DFT results

triclinic Hf1 N4 Sr4 (P-1) by r2SCAN → distance to the next valence band 0.11 eV
orthorhombic Au1 In1 Ti4 (Cmmm) by r2SCAN → energy of formation -0.29 eV/atom
tetragonal Fe5 Ni2 Pt1 (I4/mmm) by r2SCAN → interband ε2 (0.5 eV) 61, interband ε2 (0.75 eV) 26, interband ε2 (1 eV) 23, interband ε2 (1.25 eV) 26, interband ε2 (1.5 eV) 24, interband ε2 (2 eV) 24
HfTaCo (Ima2) by r2SCAN → computed band gap with spin-orbit coupling 0.00 eV
orthorhombic Ba2 In1 Se5 Sm1 (Cmc2_1) by r2SCAN+rVV10 → mean Bader basin volume (Ba) 27.0 Å³, mean Bader basin volume (Sm) 18.8 Å³, mean Bader basin volume (In) 20.1 Å³, mean Bader basin volume (Se) 35.6 Å³
triclinic Au2 Ba1 S6 Te2 (P-1) by r2SCAN+rVV10 → elastic constant (C44) 4.5 GPa, elastic constant (C55) 6.7 GPa, elastic constant (C66) 12.1 GPa, elastic constant (C14) -5.0 GPa, elastic constant (C15) 2.5 GPa, elastic constant (C16) 0.6 GPa
tetragonal Ca1 Cu1 Mg14 O16 (P4/mmm) by r2SCAN → energy of formation -2.80 eV/atom
monoclinic Eu1 O8 Rb1 Te2 (C2/c) by r2SCAN → electrons per atom (filled shells, Rb 4p) 6.0, band centre from the valence band top (filled shells, Rb 4p) -8.25 eV, electrons per atom (filled shells, Eu 5d) 1.2, band centre from the valence band top (filled shells, Eu 5d) -3.05 eV, electrons per atom (filled shells, Eu 4f) 6.2, band centre from the valence band top (filled shells, Eu 4f) -0.91 eV